Crystal	Case	Functional	Remark	ΔEa,app (covered − clean), with gas-phase reference states [eV]
HCOOH* dissociation to COOH* + H* on (CH3)3CN/Mo(110) with 2.9 (CH3)3CN species/nm²	1.75 nm² cell	rev-vdW-DF2	this method missed its lab check on clean surfaces' barriers; the clean surface's cell may differ in width	0.17
the reaction H2O* → OH* + H* on Ru(10-15) precovered with 1.2 chd per nm²	1.69 nm² cell, chd: 1,3-cyclohexadiene	RPBE//rev-vdW-DF2	the clean surface's cell may differ in width	0.25